First-principles data

When the W_Al defect in monoclinic ordered Ga0.125Al0.875N (Cm) (an ordered alloy, on the 4b site with 4 N neighbours at a mean 1.89 Å, with the pure elements as reservoirs) is calculated with r2SCAN with HSE06 band edges (remark: not checked against measurements), the formation energy with the Fermi level at midgap is 5.20 eV and the preferred defect charge q with the electron chemical potential at mid-gap is 1 e.

When the Ce_In defect in rhombohedral ZnInGaO4 (zinc indium gallium oxide) (R3m) (with the pure elements as reservoirs) is calculated with rev-vdW-DF2 with HSE06 band edges (remark: not checked against measurements), the formation energy with the Fermi level at midgap is -5.14 eV and the preferred defect charge q with the electron chemical potential at mid-gap is 1 e.

When the Cr_Hf defect in tetragonal HfO2 (in the growth that favours it most, with chemical potentials relative to the elements of -4.49 eV for Cr and -9.07 eV for Hf) is calculated with r2SCAN with HSE06 band edges (remark: not checked against measurements), the formation energy with the Fermi level at midgap is 0.65 eV.

We ran hybrid DFT (HSE06) on the Hf_B defect in zinc-blende BAs (with the pure elements as reservoirs) (remark: a hybrid suits this metal reservoir poorly; not checked against measurements) and found that its formation energy with the Fermi level at midgap is 4.03 eV, its preferred defect charge q with the electron chemical potential at mid-gap is 1 e, its formation energy (charge +1, Fermi level at VBM) is 3.11 eV, its formation energy (charge 0, Fermi level at VBM) is 4.49 eV and its formation energy (charge -1, Fermi level at VBM) is 6.12 eV.

We ran r2SCAN with HSE06 band edges on the O_i defect in monoclinic ordered In0.125Al0.875N (Cm) (an ordered alloy, with the pure elements as reservoirs) (remark: a lower state may be missing; not checked against measurements) and found that its formation energy with the Fermi level at midgap is 0.75 eV and its preferred defect charge q with the electron chemical potential at mid-gap is 0.00 e.

We ran rev-vdW-DF2 with HSE06 band edges on the Ag_Zr defect in tetragonal ZrO2 (zirconium oxide) (P4_2/nmc) (with the pure elements as reservoirs) (remark: not checked against measurements) and found that its formation energy with the Fermi level at midgap is 10.32 eV and its preferred defect charge q with the electron chemical potential at mid-gap is -3 e.

When the B_i defect in Y3Al5O12 garnet (with the pure elements as reservoirs) is calculated with hybrid DFT (HSE06) (remark: a lower state may be missing; not checked against measurements), the formation energy with the Fermi level at midgap is 1.00 eV, the preferred defect charge q with the electron chemical potential at mid-gap is 3 e, the formation energy (charge +3, Fermi level at VBM) is -8.44 eV, the formation energy (charge +1, Fermi level at VBM) is 0.79 eV, the formation energy (charge 0, Fermi level at VBM) is 6.18 eV and the formation energy (charge -1, Fermi level at VBM) is 11.79 eV.

We ran r2SCAN+rVV10 with HSE06 band edges on the Ag_W defect in 2H-WSe2 (with the pure elements as reservoirs) (remark: a lower state may be missing; not checked against measurements) and found that its formation energy with the Fermi level at midgap is 5.31 eV and its preferred defect charge q with the electron chemical potential at mid-gap is -1 e.